Te2O5 in P21 by r2SCAN+rVV10 → D_calc 5.76 g/cm^3, ΔE vs. competing phases 1 meV atom⁻¹, crystal binding energy relative to isolated atoms 3.82 eV atom⁻¹; vs lab value: density 5.69 g/cm³
anti-Ruddlesden-Popper Sr4Sb2O in I4/mmm by r2SCAN+rVV10 → D_calc 4.79 g/cm^3, ΔE vs. competing phases -78 meV atom⁻¹, crystal binding energy relative to isolated atoms 4.16 eV atom⁻¹
Zr3V4Fe2 in P-1 by r2SCAN → D_calc 6.79 g/cm^3, ΔE vs. competing phases 1 meV atom⁻¹, crystal binding energy relative to isolated atoms 5.08 eV atom⁻¹, density of states at the Fermi energy 0.79 per eV per atom
BaHf(BO3)2 in R-3c by r2SCAN → D_calc 5.53 g/cm^3, ΔE vs. competing phases -35 meV atom⁻¹, crystal binding energy relative to isolated atoms 6.99 eV atom⁻¹
VSe4I in C2/c by r2SCAN+D4 → D_calc 4.86 g/cm^3, ΔE vs. competing phases 23 meV atom⁻¹, density of states at the Fermi energy 0.19 per eV per atom
La4Ni3Ge in Pmm2 by r2SCAN → D_calc 7.07 g/cm^3, ΔE vs. competing phases 43 meV atom⁻¹, crystal binding energy relative to isolated atoms 4.63 eV atom⁻¹, density of states at the Fermi energy 0.77 per eV per atom
Ba3ZnO4 in Pnma by r2SCAN → D_calc 6.31 g/cm^3, ΔE vs. competing phases 86 meV atom⁻¹, crystal binding energy relative to isolated atoms 4.80 eV atom⁻¹
Rb7NbAs4 in Pmn21 by r2SCAN+rVV10 → D_calc 3.87 g/cm^3, ΔE vs. competing phases -28 meV atom⁻¹, crystal binding energy relative to isolated atoms 2.67 eV atom⁻¹
antiperovskite Co3AlC by r2SCAN → D_calc 6.97 g/cm^3, ΔE vs. competing phases 112 meV atom⁻¹, crystal binding energy relative to isolated atoms 5.18 eV atom⁻¹, density of states at the Fermi energy 0.35 per eV per atom
HfCuGa in P63/mmc by MS2 → D_calc 11.03 g/cm^3, density of states at the Fermi energy 0.71 per eV per atom
BaAu3Sb in Cmcm by r2SCAN → D_calc 11.03 g/cm^3, ΔE vs. competing phases 29 meV atom⁻¹, crystal binding energy relative to isolated atoms 3.59 eV atom⁻¹, density of states at the Fermi energy 0.29 per eV per atom
SnP2S6 in R3 by r2SCAN+rVV10 → D_calc 3.04 g/cm^3, ΔE vs. competing phases -48 meV atom⁻¹, crystal binding energy relative to isolated atoms 3.60 eV atom⁻¹
K2GeTeO6 in R3 by r2SCAN → D_calc 4.36 g/cm^3, crystal binding energy relative to isolated atoms 4.14 eV atom⁻¹
Ca2Ir2Ge in Immm by r2SCAN → D_calc 8.75 g/cm^3, ΔE vs. competing phases 73 meV atom⁻¹, crystal binding energy relative to isolated atoms 5.10 eV atom⁻¹, density of states at the Fermi energy 0.54 per eV per atom
Y2Ni12Ge7 in P-6 by r2SCAN → D_calc 8.16 g/cm^3, ΔE vs. competing phases 9 meV atom⁻¹, crystal binding energy relative to isolated atoms 4.82 eV atom⁻¹, density of states at the Fermi energy 0.44 per eV per atom
Ti3WC4 in I4/mmm by r2SCAN → D_calc 7.71 g/cm^3, ΔE vs. competing phases 15 meV atom⁻¹, crystal binding energy relative to isolated atoms 7.35 eV atom⁻¹, density of states at the Fermi energy 0.27 per eV per atom